Computed values

Within r2SCAN-D4//ωB97X-D3(BJ), gaseous Mo(EtCp)H2 (name: (ethylcyclopentadienyl)dihydridomolybdenum) is found to have a change in electronic energy from quartet to doublet of 0.22 eV.